DFT results

[r²SCAN] MnP-type NiSi(010) / CsCl-type NiAl(110) junction, bottom-up sequence, lattice matching 3:8 (surface cells), largest strain 2.8%, in-plane rotation of close-packed rows 6° per successive crystal (remark: an idealized interface; a lower structure may exist): interlayer spacing (between the lower NiSi and the upper NiAl) = 2.07 Å, d_min(Si–Al) between the lower NiSi and the upper NiAl = 2.51 Å, d_min(Si–Ni) between the lower NiSi and the upper NiAl = 2.25 Å, d_min(Ni–Al) between the lower NiSi and the upper NiAl = 2.35 Å, shortest Ni-Ni distance (between the lower NiSi and the upper NiAl) = 2.52 Å